Calculated properties

formula; space group; system; functional; remark; result
TiMoSi2; P21/m; -3.6% uniaxial strain along [001]; MACE-MPA-0 (machine-learned potential); doubtful: it relaxed to a cell whose proportions differ from the given one's by over 8%; "energy relative to the unstrained cell 7.509 meV/atom; uniaxial stress, positive in tension -4.295 GPa"
ordered Sc0.5In0.5N; R-3m; -1% equibiaxial strain in (0001); PBEsol; -; "energy relative to the unstrained cell 3.330 meV/atom; mean in-plane stress, positive in tension -4.588 GPa"
TiGeO4; Cmmm; +1% biaxial strain parallel to (010), zero out-of-plane strain; rigid-ion Morse (force field); -; "energy relative to the unstrained cell 4.062 meV/atom; mean in-plane stress, positive in tension 6.395 GPa"
Si2N2O; Cmc21; uniaxially strained by +1% along [001]; PET-OMat-S+D3(BJ) (machine-learned potential); -; "energy relative to the unstrained cell 1.069 meV/atom; uniaxial stress, positive in tension 2.905 GPa"